First-principles data

BaAg2PdF6 [C2/m], La on Ba's site, in the growth that favours it most / r²SCAN with HSE06 band edges (remark: further charges may be stable) / charge-state +1 formation energy (E<sub>F</sub> at the VB maximum) -0.18 eV
ilmenite-type lithium metaniobate [R-3], holmium incorporated on the lithium sublattice, in the growth environment that most promotes this defect / r²SCAN with HSE06 band edges (remark: further charges may be stable) / charge-state 0 formation energy (E<sub>F</sub> at the VB maximum) 1.90 eV
Y<sub>3</sub>ONS<sub>2</sub> [C2/m], manganese incorporated on the yttrium sublattice, 4i site at (0.39, 0, 0.06), under the growth conditions most favorable for the defect / r²SCAN with HSE06 band edges / charge-state +3 formation energy (E<sub>F</sub> at the VB maximum) 0.30 eV / charge-state +1 formation energy (E<sub>F</sub> at the VB maximum) 1.23 eV
indium orthoniobate (InNbO<sub>4</sub>) [P2/c], native niobium interstitial, in the growth environment that most promotes this defect / r²SCAN with HSE06 band edges / charge-state +5 formation energy (E<sub>F</sub> at the VB maximum) -12.89 eV / charge-state +4 formation energy (E<sub>F</sub> at the VB maximum) -10.01 eV / charge-state +3 formation energy (E<sub>F</sub> at the VB maximum) -6.89 eV / charge-state +2 formation energy (E<sub>F</sub> at the VB maximum) -3.72 eV / charge-state +1 formation energy (E<sub>F</sub> at the VB maximum) -0.14 eV / charge-state 0 formation energy (E<sub>F</sub> at the VB maximum) 3.93 eV
zirconium(IV) molybdate (ZrMo<sub>2</sub>O<sub>8</sub>) [C2/m], niobium incorporated on the zirconium sublattice, in the growth environment that most promotes this defect / r²SCAN+rVV10 with HSE06 band edges / charge-state +1 formation energy (E<sub>F</sub> at the VB maximum) -2.74 eV / charge-state 0 formation energy (E<sub>F</sub> at the VB maximum) 0.62 eV / charge-state -1 formation energy (E<sub>F</sub> at the VB maximum) 4.88 eV
β-dizinc pyrophosphate, copper incorporated on the zinc sublattice, in the growth environment that most promotes this defect / r²SCAN with HSE06 band edges / charge-state +1 formation energy (E<sub>F</sub> at the VB maximum) -0.76 eV / charge-state 0 formation energy (E<sub>F</sub> at the VB maximum) 0.05 eV
indium(II) sulfide (InS) [Pnnm], chlorine incorporated on the sulfur sublattice, in the growth environment that most promotes this defect / r²SCAN with HSE06 band edges / charge-state -1 formation energy (E<sub>F</sub> at the VB maximum) 3.07 eV
Bi<sub>12</sub>GeO<sub>20</sub> [I23], aluminum incorporated on the germanium sublattice, in the growth environment that most promotes this defect / r²SCAN with HSE06 band edges / charge-state 0 formation energy (E<sub>F</sub> at the VB maximum) 1.47 eV / charge-state -1 formation energy (E<sub>F</sub> at the VB maximum) 2.06 eV
BaSbO<sub>2</sub>Cl [Cmcm], antimony antisite on the barium site, in the growth environment that most promotes this defect / r²SCAN with HSE06 band edges (remark: further charges may be stable) / charge-state +1 formation energy (E<sub>F</sub> at the VB maximum) -1.12 eV / charge-state 0 formation energy (E<sub>F</sub> at the VB maximum) 1.82 eV
Na<sub>5</sub>Hf<sub>2</sub>F<sub>13</sub> (sodium hafnium fluoride) [C2/m], oxygen incorporated on the fluorine sublattice, 2d (0, 0.5, 0.5), growth limit minimizing the defect's ΔH<sub>f</sub> / r²SCAN with HSE06 band edges / charge-state 0 formation energy (E<sub>F</sub> at the VB maximum) 1.82 eV
NbO(AsO4) [P4/n], Ti on Nb's site, in the growth that favours it most / r²SCAN with HSE06 band edges (remark: further charges may be stable) / charge-state +2 formation energy (E<sub>F</sub> at the VB maximum) -0.73 eV / charge-state 0 formation energy (E<sub>F</sub> at the VB maximum) 1.86 eV / charge-state -1 formation energy (E<sub>F</sub> at the VB maximum) 3.28 eV
YAG (Y3Al5O12) [Ia-3d], W on Y's site, in the growth that favours it most / r²SCAN with HSE06 band edges / charge-state +3 formation energy (E<sub>F</sub> at the VB maximum) -6.20 eV / charge-state +2 formation energy (E<sub>F</sub> at the VB maximum) -4.51 eV / charge-state +1 formation energy (E<sub>F</sub> at the VB maximum) -1.45 eV / charge-state 0 formation energy (E<sub>F</sub> at the VB maximum) 3.32 eV / charge-state -1 formation energy (E<sub>F</sub> at the VB maximum) 9.28 eV